Simulation summary

hexagonal BaSr2BPO3 in P63mc was studied in HISS (remark: doubtful: it includes the strain energy of another functional's geometry), where its ΔE_mix vs. P63/mmc Sr3BPO3 and P63/mmc Ba3BPO3 equals -3.856 meV per atom.